hydroxylated monoclinic HfO2(-111), with 2.3 terminal OH and 2.3 bridging OH per nm², N atom (bonded to H and 2 C, and to Hf of the surface; donating an H bond to O) of intact adsorbed HNEt2, coverage 0.76 per nm² by r2SCAN ΔSCF on r2SCAN+rVV10 geometries (remark: not checked against measurements) -> core-level N 1s binding-energy shift (relative to N bonded to H and 2 C in gaseous HNEt2) -0.14 eV, initial-state part of the N 1s shift (relative to N bonded to H and 2 C in gaseous HNEt2) 1.49 eV, final-state (screening) part of the N 1s shift (relative to N bonded to H and 2 C in gaseous HNEt2) -1.63 eV
wurtzite GaN in P63mc, Al on Ga's site next to Be on Ga's site, charge -1, atom: N with 1 Be at 1.85 Å, 1 Al at 1.88 Å and 2 Ga at 1.93 Å, 1.9 Å from the defect by r2SCAN ΔSCF (remark: such values missed their lab check) -> N 1s XPS chemical shift relative to the defect-free host -0.94 eV, initial-state N 1s binding-energy shift with respect to the pristine crystal -1.12 eV, screening contribution to the N 1s binding-energy shift with respect to the pristine crystal 0.18 eV
pristine Cu(111), N atom (bonded to C and W, and to Cu of the surface) of intact adsorbed W(NtBu)2(NMe2)2, 0.67 nm⁻² coverage by PBEsol ΔSCF on r2SCAN+rVV10 geometries (remark: not checked against measurements) -> core-level N 1s binding-energy shift (relative to N bonded to C and W in gaseous W(NtBu)2(NMe2)2, after adding the adsorbate-free surface's work function) 0.41 eV
h-BN, Be-for-B substitution, at the measured lattice, charge -1, atom: N with 2 B at 1.40 Å and 1 Be at 1.55 Å, 1.5 Å from the defect by PBEsol ΔSCF on r2SCAN geometries (remark: such values missed their lab check) -> N 1s XPS chemical shift relative to the defect-free host -2.42 eV
SiO$_{2}$ on the Si$_{3}$N$_{4}$ substrate, N atom (bonded to 4 Si at 1.84 to 2.01 Å; 4.4 Å from the defect's centre; 5.3 Å into the amorphous Si3N4 from the other interface) at an N vacancy (charge +1; 6.2 Å into the amorphous Si3N4 from the interface) in a stack by r2SCAN ΔSCF on HSE06 geometries (remark: atoms' shifts narrowly missed their lab check; one small model of the interface) -> ΔE$_{B}$(N 1s) referenced to the average line position inside the a-Si$_{3}$N$_{4}$ layer without the defect 1.93 eV
bare GaAs(110), N atom (bonded to 2 C and Hf, and to Ga of the surface; one of 2 alike) of intact adsorbed Hf(NMe2)4, coverage 0.74 per nm² by HSE06 ΔSCF on r2SCAN+rVV10 geometries (remark: not checked against measurements) -> ΔE$_{B}$(N 1s) vs. N bonded to 2 C and 1 Hf in Hf(NMe2)4(g) 0.78 eV
Ru(0001) with one fcc-bound H atom per top-layer Ru atom, N atom (in a molecule with no bond to the surface; bonded to 2 C and Si) of intact adsorbed trimethyl(pyrrolidino)silane, 0.99 nm⁻² coverage by r2SCAN ΔSCF on r2SCAN+rVV10 geometries (remark: not checked against measurements; the hole is probably overscreened in this small cell) -> core-level N 1s binding-energy shift (relative to N bonded to 2 C and Si in gaseous SiMe3(NC4H8), after adding the adsorbate-free surface's work function) -0.81 eV, final-state (screening) part of the N 1s shift (relative to N bonded to 2 C and Si in gaseous SiMe3(NC4H8), after adding the adsorbate-free surface's work function) -1.75 eV
(0001) face of hexagonal-phase La$_{2}$O$_{3}$ after hydroxylation, with OH at an areal density of 10.0 nm⁻², N atom (in C6H18N3Ti; bonded to 2 C and Ti; accepting an H bond from O; one of 3 alike) of the adsorbed product of the step O-H* + Ti(NMe2)4 → O-Ti(NMe2)3* + HNMe2, 0.83 nm⁻² coverage by r2SCAN ΔSCF on r2SCAN+rVV10 geometries (remark: not checked against measurements; one of several forms of this termination; the surface is metastable, as it has a lower form; the product may have lower forms; a little less sure, as it converged slowly) -> ΔE$_{B}$(N 1s) relative to N bound to 2 C and Ti in TDMAT vapor -1.58 eV, final-state (screening) part of the N 1s shift (relative to N bonded to 2 C and Ti in gaseous Ti(NMe2)4) -0.79 eV
GaN with Si$_{3}$N$_{4}$ films on its polar faces, N atom (bonded to 2 Si at 1.72 Å and 1 Ga at 1.90 Å; 2.8 Å from the defect's centre; 1.2 Å into the amorphous Si3N4 from the interface at the Ga face (0001) of GaN) at an N dangling bond (backed by two Si and one Ga) (charge 0; spin moment 1 μB; 1.3 Å into the amorphous Si3N4 from the interface at the Ga face (0001) of GaN) in a stack by HSE06 ΔSCF (remark: atoms' shifts narrowly missed their lab check; one small model of the interface; the mean of any spin-split line; the carrier is trapped on other atoms nearby; includes this model's interface dipole) -> N 1s XPS peak shift towards higher binding energy from the mean peak position inside defect-free GaN -0.48 eV
Si$_{0.5}$Ge$_{0.5}$(100)(2×1) surface with one chlorine atom bonded to each end of every dimer, N atom (in N2, which has no bond to the surface; bonded to N; one of 2 alike) of reacted N2O (split into N2 (with no bond to the surface) and O (on Si)), 0.82 nm⁻² coverage by r2SCAN ΔSCF on r2SCAN+rVV10 geometries (remark: not checked against measurements; one random arrangement of the alloy; other products may be lower; less sure, as electrons probably drifted into a level that the hole pulls down; a charge-transfer final state, so the main line may lie higher) -> N 1s core-level shift with respect to N bound to another N in gaseous N$_{2}$O -1.70 eV, screening contribution to the N 1s binding energy shift vs. N bonded to N in gaseous N$_{2}$O -1.94 eV
OH-terminated amorphous InGaZnO$_{4}$ (6.9 OH nm⁻²), N atom (bonded to 2 C and Ga) of intact adsorbed Ga(NMe2)3, 0.86 nm⁻² coverage by HSE06 ΔSCF on r2SCAN+rVV10 geometries (remark: not checked against measurements; one small patch, and a learned potential made the glass; the surface is metastable, as it has a lower form; a bond of the surface opens) -> core-level N 1s binding-energy shift (relative to N bonded to 2 C and Ga in gaseous Ga(NMe2)3) -0.77 eV
Si(100)-(2×1), with one Cl on each dimer atom, N atom (in C6H18AlN3; bonded to 2 C and Al; one of 2 alike) of reacted Al(NMe2)3 (turned into C6H18AlClN3 (with Cl from the slab, on Si)), coverage 0.85 per nm² by PBEsol ΔSCF on r2SCAN+rVV10 geometries (remark: not checked against measurements; other products may be lower) -> N 1s XPS chemical shift from N bound to 2 C and one Al in gas-phase Al[N(CH3)2]3 -1.13 eV
dried a-SiO$_{2}$ with strained, exposed Si atoms and 1.4 free OH groups per nm², N atom (bonded to 2 C and Si, and to Si of the surface) of intact adsorbed SiH(NMe2)3, 0.69 nm⁻² coverage by PBEsol ΔSCF on r2SCAN+rVV10 geometries (remark: not checked against measurements; one small patch, and a learned potential made the glass; the surface is metastable, as it has a lower form; at best metastable, as a reacted form is lower) -> ΔE$_{B}$(N 1s) relative to gas-phase 3DMAS (N bound to 2 C and Si) 2.36 eV
pristine Pd(111), N atom (in H3N2; bonded to 2 H and N, and to Pd of the surface) of the adsorbed product of the step N2H4 → NHNH2* + H* (N2H4 dissociates at a bond to H), 0.95 nm⁻² coverage by r2SCAN ΔSCF on r2SCAN+rVV10 geometries (remark: not checked against measurements; the product may have lower forms) -> N 1s CLS (reference: N bonded to 2 H and N in N$_{2}$H$_{4}$ gas, adsorbate-free surface WF added) -0.45 eV, initial-state component of the N 1s binding-energy shift with respect to N bonded to 2 H and another N in the free N$_{2}$H$_{4}$ molecule (vacuum-referenced by adding the adsorbate-free surface's work function) 3.63 eV, N 1s binding-energy shift due to final-state screening (relative to N with bonds to 2 H and N in N$_{2}$H$_{4}$ vapour, after adding the adsorbate-free surface's work function) -4.08 eV
AlN, Ge-for-Al substitution neighboring a Li-for-Al substitution, charge -1, atom: N with 1 Ge at 1.82 Å, 2 Al at 1.85 Å and 1 Li at 2.06 Å, 1.8 Å from the defect by r2SCAN ΔSCF (remark: such values missed their lab check) -> N 1s XPS chemical shift relative to the defect-free host -0.70 eV, initial-state N 1s binding-energy shift with respect to the pristine crystal -0.56 eV, screening contribution to the N 1s binding-energy shift with respect to the pristine crystal -0.14 eV
β-Si$_{3}$N$_{4}$ (0001) surface without adsorbates, N atom (in C8H19N2Si; bonded to C and Si, and to Si of the surface; N-C 1.49 Å, N-Si 1.75 Å, N-surface Si 1.71 Å) of reacted SiH2(NHtBu)2 (split into C8H19N2Si (on N and Si), H (on Si) and 2 × H (on N)), 0.67 nm⁻² coverage by PBEsol ΔSCF on r2SCAN+rVV10 geometries (remark: not checked against measurements; the surface is metastable, as it has a lower form; other products may be lower) -> core-level N 1s binding-energy shift (relative to N bonded to H, C and Si in gaseous SiH2(NHtBu)2) -0.47 eV